Formula; Space group; System; Functional; Remark; Result; experiment
K₂IrF₆ (potassium iridium fluoride); #164; -; r²SCAN; -; "lattice constant a 5.768 Å; lattice constant c 4.583 Å"; a = 5.8, c = 4.63 Å (hexagonal, X-ray powder diffraction)
Sr₃PdP₄ (strontium palladium phosphide); #71; -; r²SCAN; -; "lattice constant a 4.677 Å; lattice constant b 5.511 Å; lattice constant c 15.26 Å"; -
intermetallic Cs₅Hg₁₉; #87; substitutional aluminum impurity at the mercury site (4-fold site), 1 in every 19 substituted; r²SCAN; -; "lattice constant a 11.88 Å; lattice constant c 11.23 Å; mean distance from the doped site to its 4 nearest neighbours 2.727 Å; change in volume per atom -1.498 %"; -
La5Y3S8; R-3m; -; r²SCAN; -; "lattice constant a 8.094 Å; lattice constant c 20.16 Å"; -
InPS₂Se₂; #5; -; r²SCAN; -; "lattice constant a 8.308 Å; lattice constant b 9.282 Å; lattice constant c 5.811 Å; density 3.781 g/cm³; mean distance to the nearest neighbour 2.180 Å; mean distance from P to its 4 nearest neighbours 2.128 Å"; -
IrP₂ (iridium phosphide); #14; substitutional nickel impurity at the iridium site, 1 in every 12 substituted; r²SCAN; -; "lattice constant a 5.764 Å; lattice constant b 5.782 Å; lattice constant c 5.851 Å; mean distance from the doped site to its 6 nearest neighbours 2.323 Å; change in volume per atom -0.521 %"; -
intermetallic CoAl₁₂; #204; -; r²SCAN; -; "lattice constant a 7.416 Å; density 3.116 g/cm³; mean distance to the nearest neighbour 2.656 Å; shortest distance between two atoms 2.656 Å"; -
InSnSb₂ (indium tin antimonide); #166; substitutional gallium impurity at the indium site, 1 in every 7 substituted; r²SCAN; -; "lattice constant a 4.315 Å; lattice constant c 21.01 Å; mean distance from the doped site to its 6 nearest neighbours 2.952 Å; change in volume per atom -1.138 %"; -
CdZn2S3; Imm2; -; r²SCAN; -; "lattice constant a 3.898 Å; lattice constant b 11.76 Å; lattice constant c 5.580 Å"; -
HfS3; P21/m; Te substituting for Hf, 12.5% Te; HSE06+D3; -; "lattice constant a 5.103 Å; lattice constant b 3.630 Å; lattice constant c 9.168 Å; change in volume per atom 2.624 %"; -
monoclinic NbTe2; C2/m; Mg substituting for Nb (site 2 of 2), 1 in 9; r²SCAN; -; "lattice constant a 15.02 Å; lattice constant b 3.747 Å; lattice constant c 9.542 Å; mean distance from the doped site to its 6 nearest neighbours 2.869 Å; change in volume per atom 1.346 %"; -
Cd4SeTe3; Pc; -; GGA-PBEsol; -; "lattice constant a 7.815 Å; lattice constant b 9.040 Å; lattice constant c 7.815 Å"; -
Ta₅Nb₅C₂N₃; #156; substitutional germanium impurity at the carbon site (site 1 of 2), 25% Ge-doped; r²SCAN; -; "lattice constant a 3.113 Å; lattice constant c 25.15 Å; mean distance from the doped site to its 6 nearest neighbours 2.710 Å; change in volume per atom 2.814 %"; -
AgTl₃Te₂ (silver thallium telluride); #14; substitutional cadmium impurity at the thallium site (12-fold site), 1 in every 12 substituted; r²SCAN; -; "lattice constant a 11.24 Å; lattice constant b 7.552 Å; lattice constant c 9.990 Å; mean distance from the doped site to its 12 nearest neighbours 3.580 Å; change in volume per atom -0.562 %"; -
NaYIn₂I₆ (sodium yttrium indium iodide); #146; -; GGA-PBEsol; -; "lattice constant a 8.283 Å; lattice constant c 20.74 Å"; -
intermetallic Mg₆MnGa₂; #189; -; r²SCAN; not the ground state; "lattice constant a 8.081 Å; lattice constant c 3.138 Å; density 3.183 g/cm³; mean distance to the nearest neighbour 2.894 Å; shortest distance between two atoms 2.856 Å"; -